Calculated properties

When LaBrClI in Pm ([100]–[010] shear strain: +1.12%) is calculated with WC, the computed minimum direct band gap is 2.522 eV. When MgIn2Se4 in I-42m (+0.8% biaxial strain in the (110) plane) is calculated with rev-vdW-DF2, the computed minimum direct band gap is 0.954 eV. We ran GGA-PBEsol on BaBeGeO4 in Cm and found that its computed minimum direct band gap is 4.095 eV. We ran HSE06 on PbSr3S4 in P4/mmm (on the lattice of BaSr3S4) and found that its computed minimum direct band gap is 2.088 eV.